Calculated properties

CaO4Cl2, neutral Ca vacancy in a sheet, 28-atom cell; PBEsol; work function: 4.61 eV
Ca3Zn2As4(010) surface in C2/m, monoclinic, 6.2 Å thick film; PBEsol; work function: 3.56 eV
SrRh2As2(001) surface in P2_1/c, monoclinic, 4.2 Å thick film; HSE06; work function: 4.60 eV
CoCu2Al8(001) surface in C2/m, monoclinic, 5.0 Å thick film; vdW-DF-C09; work function: 3.94 eV
MnFe3Co2(010) surface in Cmmm, orthorhombic, 17.9 Å thick film; PBEsol; work function: 4.95 eV
VCr2Mn(100) surface in I4/mmm, tetragonal, 10.0 Å thick film; HSE06; work function: 4.95 eV
La3Ni3Ge2(110) surface in Cmcm, orthorhombic, 7.8 Å thick film; LDA; work function: 3.12 eV
NiAl5(110) surface in P4/mmm, tetragonal, 3.9 Å thick film; r²SCAN+rVV10; work function: 4.60 eV
Mg3Au2Zn2(110) surface in Cmmm, orthorhombic, 11.9 Å thick film; optPBE-vdW; work function: 4.34 eV
marcasite-type NiSe2(100) surface in Pnnm, orthorhombic, 7.3 Å thick film; r²SCAN; work function: 5.03 eV
TaNbCrRu, (110)-cut slab, about 11 Å thick, with titanium in place of the outermost chromium; HSE06; work function: 4.50 eV
CaZr4Zn5(110) surface in P4/mmm, tetragonal, 9.5 Å thick film; HSEsol; work function: 3.92 eV